{"formula": "near-interface oxygen vacancy in a-HfO2/a-Al2O3", "case": "0.9 Å into the amorphous Al2O3 from interface 1, at a site bonded to 2 Al + 1 Hf", "xc": "TASK", "remark": "one site in one model; a metastable level in HSE06; a lower structure may be missing; the same calculation in HSE06 missed its lab check", "ε(+2/+1) − E_VBM, a-HfO2 [eV]": 3.58}
{"formula": "Ta_Hf near the a-HfO2/a-SiO2 interface", "case": "0.1 Å into the amorphous HfO2 from interface 2, at a site bonded to 7 O", "xc": "HSE06 hybrid DFT", "remark": "one site in one model; the glass itself may hold the carrier; includes a wider rearrangement of the stack; not converged with the cell's size; this method missed its lab check", "ε(-1/-3) − E_VBM, a-HfO2 [eV]": 4.75, "(-1/-3) charge transition level below the CBM of amorphous HfO2 [eV]": 0.81, "ε(-1/-3) − E_VBM, a-SiO2 [eV]": 5.21, "(-1/-3) charge transition level below the CBM of amorphous SiO2 [eV]": 2.26, "ε(-3/-4) − E_VBM, a-HfO2 [eV]": 5.50, "(-3/-4) charge transition level below the CBM of amorphous HfO2 [eV]": 0.05}
{"formula": "an O vacancy near the interface of amorphous La2O3 on amorphous HfO2", "case": "0.5 Å into the amorphous La2O3 from interface 1, at a site bonded to 1 Hf + 3 La", "xc": "HSE06 hybrid DFT", "remark": "one site in one model; the glass itself may hold the carrier; this method missed its lab check", "ε(-1/-2) − E_VBM, a-HfO2 [eV]": 5.24, "(-1/-2) charge transition level below the CBM of amorphous HfO2 [eV]": 0.31}